DFT results

When Nb-site Bi in hexagonal NbN [P-6m2, no. 187] is calculated with r2SCAN meta-GGA (remark: not checked against measurements), the solution energy (against bulk Bi and bulk Nb) is 6.96 eV.

When the reaction Si-H + HBr → Si-Br + H2 of one molecule with one Si-H bond in hydrogenated a-SiC containing 42 atom % H (Si40C44H60 supercell) (at one 1.48 Å bond picked as typical, with the attacked Si bonded to 1 H and 3 C, and the leaving H to 1 Si, in the product) is calculated with r²SCAN+rVV10 (remark: the glass is a bond-switching model), the Bader charge of the attacked Si is 2.70 e and the Bader charge of the molecule's Br is -0.67 e.

When the Ru/o-ZrO2/Ru stack in short circuit ((111)-oriented Pca2_1 film, (0001)-oriented metal) (6 cation planes thick, hcp Ru strained to fit the film, abrupt single-domain model, polarization counted from cubic fluorite, with 1 O removed for each outermost cation at its top interface, polarized away from the top interface, planes counted from the interface that the polarization points away from) is calculated with r²SCAN+rVV10 (remark: not checked against measurements), the mean cation Bader charge in cation plane 1 is 2.13 e, the mean cation Bader charge in cation plane 2 is 2.68 e, the mean cation Bader charge in cation plane 3 is 2.68 e, the mean cation Bader charge in cation plane 4 is 2.68 e, the mean cation Bader charge in cation plane 5 is 2.68 e and the mean cation Bader charge in cation plane 6 is 2.51 e.

When Ga-site Re in beta-Ga2O3 [C2/m, no. 12] (Ga site with O coordination number 6 and average bond distance 2.00 Å, supercell moment 2 μB for charge +2, 3 μB for charge +1) is calculated with HSE06 hybrid DFT (remark: such energies were too low in their lab check), the vertical emission energy if radiative (electron capture at charge +2) is 1.40 eV and the vertical photoionization energy (electron release from charge +1) is 3.39 eV.

When an In atom (bonded to 5 O; 3.33 Å from the defect) at an O vacancy (charge +2; the missing O was bonded to 3 In; nearest metals In at 2.3 Å, In at 2.6 Å, Ga at 2.9 Å, In at 3.3 Å and Ga at 3.4 Å) in amorphous In-Ga mixed oxide with a molar In-to-Ga ratio of 2:1 is calculated with HSE06 on r²SCAN geometries (remark: such values missed their lab check, which had only other elements; a learned potential made the glass), the quadrupole coupling C_Q of ¹¹⁵In is 259 MHz.

When a defect pair of Hf-site Ba and Hf-site Ta in monoclinic HfO2 [P21/c, no. 14] (total spin moment of 1 μB in the -2 charge state and 2 μB in the -3 charge state) is calculated with r2SCAN meta-GGA (remark: the spin is unsure; the pair isn't bound at some charges; one charge would lose its carrier to a band; the host also self-traps holes; such energies were too low in their lab check), the vertical emission energy if radiative (hole capture at charge -3) is 4.06 eV.

When the reaction H(surface) + HI(g) → I(surface) + H2(g) on H-terminated 4H-SiC(000-1) (one H per top C) with 9.2 H per nm² replaced by I (0.98 nm² surface cell) is calculated with HSE06//r²SCAN+rVV10 (remark: r2SCAN+rVV10 missed its lab check on metals; on the hexagonally stacked one of this polytype's two terraces; this coverage is unstable against its neighbours, or a lower structure was missed), the mean reaction energy (from zero up to this coverage) is 2.05 eV and the mean reaction energy (from 6.1 per nm² up to this coverage) is 3.87 eV.

When the reaction O2* → 2 O* on Rh(111) precovered with 9.9 O per nm² (1.01 nm² cell) is calculated with r²SCAN+rVV10//rev-vdW-DF2 (remark: the same calculation in rev-vdW-DF2 missed its lab check on clean surfaces' barriers; the layer rearranges into a higher form than its reference, and a lower one may exist; the search may have missed a lower arrangement of the layer; the slab's lower magnetic state isn't used), the reverse activation barrier from the separately adsorbed products is 2.76 eV.

We ran r2SCAN meta-GGA on an O atom (bonded to 1 Ga and 2 Zn; 3.86 Å from the defect) at interstitial H (charge +1; as a hydroxyl; nearest metals Ga at 2.3 Å, Zn at 2.4 Å, Zn at 2.5 Å, Ga at 2.7 Å and Ga at 2.8 Å) in amorphous Ga-Zn oxide (Ga:Zn = 1:1) (remark: such values missed their lab check; a learned potential made the glass) and found that its quadrupole coupling C_Q of ¹⁷O is 5.01 MHz and its field-gradient asymmetry η is 0.56.

When Pt in an interstitial position in monoclinic WO3 [P21/c, no. 14] is calculated with DD-RSH-CAM (remark: a lower state may be missing; spin-orbit coupling matters here, and is left out; less sure for a partly filled d or f shell; the carriers may be the host's own; a charge may not be stable; this method missed its lab check), the transition level above valence band (+5/+4) is 1.22 eV and the transition level below conduction band (+5/+4) is 2.64 eV.

We ran rev-vdW-DF2 on CH3OH* → CH3O* + H* on Ir(111) precovered with 9.7 O/nm² (surface cell area 1.03 nm²) (remark: this method missed its lab check on clean surfaces' barriers; the barrier may be too high, as the path starts above the reactants' lowest state; the layer rearranges into a higher form than its reference, and a lower one may exist; the search may have missed a lower arrangement of the layer) and found that its energy of the transition state relative to the gas-phase reactant is 0.73 eV and its energy of the transition state less that on the clean surface, both relative to the gas is 0.73 eV.

When the band of the O-H stretch of OH bonded to two Al (one mode per cell) at the reacting site after the step O-H* + O-Hf(OH)3* → (O)2Hf(OH)2* + H2O (earlier: HfCl4 binds at O-H and loses Cl as HCl, then H2O replaces the grafted group's Cl with OH, releasing HCl (three times)) on (0001)-oriented α-Al2O3 with a hydroxylated surface (15.3 bridging OH sites/nm²) (cell area 1.4 nm²) is calculated with DFT (PBEsol) (remark: not checked against measurements; the product may have lower forms; rough, from few k-points), the infrared intensity (per cell, summed over both in-plane directions) is 23 km/mol.

When interstitial carbon near the 4H-SiC(0001)/Al2O3 interface (4H-SiC (000-1) C-face/Al2O3, interface 2, 5.4 Å into the 4H-SiC, charge +2 bonded to 1 C and 2 Si, charge -2 bonded to 4 Si) is calculated with HISS (remark: one site in one model; the same calculation in HSE06 missed its lab check), the transition level above valence band of 4H-SiC (+1/0) is 1.77 eV.

We ran rev-vdW-DF2//r²SCAN+rVV10 on the etch step (*Si)SiF3 + Cl(g) → *Si• + SiClF3(g) (Cl• breaking the last Si-Si back bond; once the site has reacted with 2 F2) on Si(100)(2×1)-F, one F atop each dimer atom (1.18 nm² surface cell) (remark: r2SCAN+rVV10 missed its lab check on barriers; a barrierless path may exist; semilocal DFT tends to lower or remove radicals' barriers; without the halogen atom's spin-orbit coupling) and found that its transition-state energy (relative to the separated reactants) is -0.16 eV.

When an adsorbed Zr monomer on ML 1T-SnS2 is calculated with rev-vdW-DF2 (remark: the same calculation in r2SCAN+rVV10 missed its lab check on metal adatoms), the adsorption energy from the free atom (negative if bound) is -7.098 eV.

We ran HSE06 hybrid DFT on Mg-site Pd in MgO (total spin moment of 2 μB in the 0 charge state and 1 μB in the -1 charge state) (remark: such energies were too low in their lab check) and found that its vertical emission energy if radiative (electron capture at charge 0) is 0.90 eV, its vertical photoionization energy (electron release from charge -1) is 3.62 eV, its vertical emission energy if radiative (hole capture at charge -1) is 2.92 eV and its vertical photoionization energy (hole release from charge 0) is 5.64 eV.

We ran DFT (PBEsol) on N diffusion in bulk Ru (remark: the same calculation in r2SCAN missed its lab check) and found that its energy of the substitutional N above the most stable state of N there is 1.79 eV and its energy of the interstitial N above the most stable state of N there is 0.00 eV.

We ran RPBE//rev-vdW-DF2 on the step from cyclo[CH2CH2CHCHCH2CHCHCH]* and O* (initial state) to cyclo[CCHCH2CH2CHCHCH2CH]* and OH* (final state) on the Pt(111) facet and found that its activation barrier from the separately adsorbed reactants is 1.62 eV.

We ran r²SCAN molecular dynamics on the recoil ejection of SH from the surface of H-modified monolayer MoS2 (1.4 H/nm²) (T = 0 K, supercell area 1.40 nm², one trajectory following a 3.371 eV outward normal recoil of the whole SH species, with its S atom 1.06 Å deeper than the topmost atom and 3 S–Mo bonds to the surface) and found that its kinetic energy of the SH along the normal (at 13.64 fs) is 2.46 eV, its kinetic energy of the SH along the normal (at 26.84 fs) is 1.57 eV, its kinetic energy of the SH along the normal (at 46.64 fs) is 0.88 eV, its kinetic energy of the SH along the normal (at 71.46 fs) is 0.48 eV and its kinetic energy of the SH along the normal (at 106.66 fs) is 0.28 eV.

We ran HSE06 on r²SCAN geometries on a Ga atom (bonded to 6 O; 3.62 Å from the defect) at interstitial H (charge -1; as H on metal; nearest metals In at 1.8 Å, In at 2.1 Å, Ga at 2.7 Å, In at 3.2 Å and Ga at 3.4 Å) in amorphous In-Ga oxide (In:Ga = 1:1) (remark: such values missed their lab check; a learned potential made the glass; usually not the lowest form at this charge; includes a lasting rearrangement of the glass) and found that its quadrupole coupling C_Q of ⁷¹Ga is -13.7 MHz.

We ran DFT-LDA on HfO2 in the tetragonal P42/nmc structure with La replacing 6.25% of the cations, charge-balanced by vacancies on 1.56% of the O sites (in-plane lattice fixed to the polar phase's (111) plane at +1% biaxial strain, most stable orientation of this phase, one Hf30La2O63 special quasirandom structure) (remark: the same calculation in r2SCAN+rVV10 missed its lab check; the tetragonal cell is distorted, and is tetragonal only on average) and found that its energy relative to the polar Pca21 film is 16.9 meV per formula unit.

We ran r²SCAN on HSE06 geometries on Pt on Si's site in zinc-blende SiGe [F-43m] (an ordered alloy, charge +1, spin 1/2, about C3v symmetry, nucleus: Ge with 4 Si at 2.40 to 2.41 Å, 6.12 Å from the atom with the most spin, mean of 3 alike) (remark: sensitive to the k-mesh; the isotropic part lacks core polarization) and found that its isotropic ⁷³Ge hyperfine coupling a is -4.99 MHz and its axial ⁷³Ge hyperfine coupling b (A∥ = a + 2b) is -0.91 MHz.

When Ta substituting for Mo at the (112)[1-10] symmetric tilt grain boundary in C11b MoSi2 (substituting on the most compressed Mo site, one solute atom per 0.82 nm²) is calculated with r2SCAN meta-GGA (remark: not checked against measurements), the segregation energy from a substitutional site in bulk MoSi2 (negative if bound) is 0.02 eV.

We ran r²SCAN+rVV10 on rescaled rev-vdW-DF2 geometries on Rh in place of one Ir atom 0.8 Å below the Si-terminated IrSi(011) surface (axes b < a < c) (remark: the same calculation in rev-vdW-DF2 missed its lab check on pure metals) and found that its substitution energy (Rh taken from solid Rh, Ir returned to solid Ir) is -0.32 eV and its segregation energy (from the like site 3.5 Å deep, negative if this site is favored) is 0.01 eV.

When O interstitial close to the Ge(001)/HfO2 interface (0.5 Å into the Ge from interface 1, the upper (001) face of Ge against HfO2, bonded to 2 Ge at charge +2, bonded to 1 Ge + 1 Hf at charge -2) is calculated with HSE06 hybrid DFT (remark: one site in one model; shallow levels aren't counted; includes a wider rearrangement of the stack), the stable charge with the Fermi level at the VBM of Ge is 2 e and the stable charge with the Fermi level at the CBM of Ge is 0.00 e.

When a layer of atomic N on the Si-terminated C49-TiSi2(021) surface (axes a < c < b, 4.9 N atoms/nm²) is calculated with BEEF-vdW on rescaled rev-vdW-DF2 geometries (remark: the same calculation in rev-vdW-DF2 missed its lab check on pure metals; the real surface would probably be partly covered by its own adatoms), the mean adsorption energy per N atom (N taken from gaseous NH3 minus 3/2 H2, negative if exothermic) is -0.25 eV.

We ran r2SCAN meta-GGA on an O atom (bonded to 2 Ga and 1 Zn; to 2 Ga and 2 Zn without the defect; 3.00 Å from the defect) at an O vacancy with one H 3.9 Å away (charge -1; as H on metal; the missing O was bonded to 1 Ga and 3 Zn; the metals nearest to the vacant site are Zn at 1.5 Å, Zn at 1.6 Å, Zn at 1.8 Å, Zn at 2.0 Å and Zn at 3.3 Å) in amorphous Ga-Zn mixed oxide with a molar Ga-to-Zn ratio of 1:2 (remark: not checked against measurements; a learned potential made the glass; metals trap two of the electrons, and in HSE06 such forms are almost never as stable as charge +1; without the cell's charged background, about 0.2 eV higher per unit of positive charge; with the core hole its sign may differ) and found that its initial-state O 1s binding-energy shift (relative to its element's mean in the defect-free film) is 0.25 eV and its initial-state O 1s binding-energy shift (relative to the same atom without the defect) is -0.39 eV.

When Co replacing Ni at the Σ5 (210) symmetric tilt boundary about [001] in fluorite-structured NiSi2 (site of lowest segregation energy, one solute atom per 1.30 nm²) is calculated with r2SCAN meta-GGA, the shortest Co-Si distance from the solute is 2.26 Å, the Bader charge of the Co solute is -1.00 e and the Voronoi volume of the Co solute is 10.7 Å³.

We ran RPBE//rev-vdW-DF2 on the reaction Hf(N(CH3)2)3(Cp)* → Hf(CH3NCH2)(N(CH3)2)2(Cp)* + H* on Hf/N-terminated HfN(100) (remark: the reactant is unbound in this method, so this means little) and found that its activation barrier from the adsorbed reactant is 1.21 eV.

We ran LAK on r²SCAN geometries on bulk InN (P63mc) in which tellurium occupies 6.25% of the nitrogen positions (impurity density 2.0×10²¹ cm⁻³) (periodic dopants in the neutral charge state, lattice vectors of the r2SCAN-relaxed undoped host, spin-orbit effects omitted) (remark: the same calculation in HSE06 missed its lab check) and found that its Fermi level above the valence band edge is 2.020 eV, its rise of the absorption edge is 1.931 eV, its optical effective mass of the electrons is 0.573 m_e and its unscreened plasma energy is 2.20 eV.

When B at the Σ11 (332)[1-10] symmetric tilt grain boundary in bcc W (1.06 solute atoms per nm²) is calculated with r2SCAN meta-GGA (remark: this method missed its lab check), the segregation energy from its most stable site in bulk W (negative if bound) (most stable site) is -2.97 eV.

When an ordered monolayer of the thiol C18H38S (R-SH → RS* + H*, R = octadecyl, H* on a surface anion) on unfunctionalized RuO2(110) (1-molecule cell, 2.55 molecules/nm²) is calculated with rev-vdW-DF2 (remark: this kind of calculation missed its lab check; r2SCAN+rVV10's magnetism here may be an artefact; without spin, though the layer may be magnetic), the monolayer thickness (from the uncoated surface's top atom to the molecules', not counting H) is 11.5 Å.